DFT results

hafnium zirconate [Pmmn] by GW (G₀W₀@PBE) => calculated band gap 5.8 eV
Al2TaNbO8 [Cm], (001) plane strained biaxially by +0.75% by MACE-MPA-0+D3(BJ) (machine-learned potential) => energy relative to the unstrained cell 1.427 meV/atom, mean in-plane stress, positive in tension 2.488 GPa